First-principles data

Compound  Symmetry  Method  Formation energy [eV/atom]
ordered ThMg1.5Cd0.5  P63/mmc, no. 194  r²SCAN+rVV10  -0.1